Simulation summary

HBr* → Br* + H* on tetragonal MoSi<sub>2</sub>(110) (Mo/Si-terminated) | r2SCAN+rVV10//rev-vdW-DF2 (remark: not checked against measurements) | energy change of the surface reaction, each species adsorbed on its own: -1.27 eV
RuTi (Pm-3m), In-on-Ru substitution, chemical-potential range limited by precipitation of the pure elements or by vacancies forming spontaneously, without other compounds as competing phases | PBEsol on r2SCAN geometries (remark: not checked against measurements) | heat of solution of bulk indium at the Ru-rich limit: 2.12 eV | heat of solution of bulk indium at the Ti-rich limit: 0.61 eV